With rev-vdW-DF2, we obtain for HCHO adsorbed on Ru(0001) precovered with 2,3-dimethylbutadiene at 1.3 molecules per nm² (1.59 nm² cell, dmbd: 2,3-dimethylbutadiene) (remark: this method missed its lab check on clean surfaces) an adsorption energy E$_{ads}$ (negative = bound) of -1.47 eV. Calculations on SiMe4 adsorbed on bare InP(110) (coverage 0.68 per nm², intact) with rev-vdW-DF2//r²SCAN+rVV10 (remark: the same calculation in r2SCAN+rVV10 missed its lab check) yield an adsorption energy (negative if bound) of -0.45 eV. Calculations on Zn(C$_{2}$H$_{5}$)$_{2}$ adsorbed on the Mo(110) surface precovered with 5.3 × 10^14 Br atoms/cm² (1.12 nm² cell) with r²SCAN+rVV10//rev-vdW-DF2 (remark: the same calculation in rev-vdW-DF2 missed its lab check on clean surfaces; the layer rearranges into a higher form than its reference, and a lower one may exist) yield an adsorption energy E$_{ads}$ (negative = bound) of -1.48 eV. Calculations on Si(OEt)4 adsorbed on fluorinated bixbyite Y2O3(111), with 3.1 bridging F per nm² (coverage 0.52 per nm², intact) with RPBE-D3//r²SCAN+rVV10 (remark: not checked against measurements) yield an adsorption energy (negative if bound) of -1.79 eV. With vdW-DF2, we obtain for H$_{2}$O$_{2}$ on the (0001) surface of θ-TaN with a full NH layer in the positions of the next N (coverage 1.12 per nm², intact) (remark: not checked against measurements; an idealized termination) an adsorption energy (negative if bound) of -0.33 eV. With ωB97M-V//r²SCAN+rVV10, we obtain for SiHCl$_{3}$ over chlorinated rutile TiO$_{2}$(110) bearing Cl at 2.6 nm⁻² in terminal and 2.6 nm⁻² in bridging sites (coverage 0.87 per nm², intact) (remark: not checked against measurements; depends on the slab's thickness) an adsorption energy (negative if bound) of -0.75 eV. With HSE06-D3//r²SCAN+rVV10, we obtain for Zr(NMe2)4 adsorbed on bare Cu2O(111) (coverage 0.81 per nm², intact) (remark: not checked against measurements) an adsorption energy (negative if bound) of -4.36 eV. With r²SCAN+rVV10, we obtain for SiH(NMe2)3 adsorbed on hydroxylated β-Ga2O3(010), with 5.8 terminal OH and 5.8 bridging OH per nm² (coverage 0.73 per nm², intact) (remark: not checked against measurements) an adsorption energy (negative if bound) of -0.99 eV.